First-principles data

When ordered Al$_{0.5}$In$_{0.5}$GaNAs (space group Pm) is calculated with PBEsol, the volume is 17 Å³/atom.
We ran r²SCAN+SOC on Cr3Si-type Nb$_{3}$Rh (ε_[110] = +1%, uniaxial) and found that its density of states within about 0.2 eV of the Fermi level is 0.659 states/eV per atom, its energy relative to the unstrained cell is 1.161 meV/atom and its uniaxial stress, positive in tension is 2.144 GPa.
We ran DSH on Sr2HgO3 (space group R-3m) and found that its calculated smallest direct gap is 5.043 eV.
When ordered Mg$_{0.5}$Cd$_{0.5}$MoN$_{2}$ (space group P$\bar{3}$m1) is calculated with PBEsol, the volume is 10 Å³/atom.
We ran PET-OMat-S (machine-learned potential) on intermetallic TiAgAl$_{2}$ (space group Fm$\bar{3}$m) and found that its longitudinal speed of sound in a polycrystal is 5.093 km/s, its transverse speed of sound in a polycrystal is 2.369 km/s and its elastic Debye temperature is 312.8 K.
When intermetallic Au$_{5}$ZnAl$_{2}$ (space group Cmmm) is calculated with HSE06, the density of states within about 0.2 eV of the Fermi level is 0.161 states/eV per atom.
We ran SevenNet-l3i5 (machine-learned potential) on intermetallic Ni$_{3}$RhZr$_{8}$ (space group P422) and found that its transverse speed of sound in a polycrystal is 1.294 km/s and its elastic Debye temperature is 164.6 K.
We ran SCAN on GeTe$_{2}$ (space group P4$_{2}$/mnm) and found that its density of states within about 0.2 eV of the Fermi level is 0.833 states/eV per atom.